First-principles data

We ran r²SCAN on the PdS2(31-1) surface [C2/c, no. 15] (remark: may be polar) and found that its surface energy σ is 0.74 J/m2.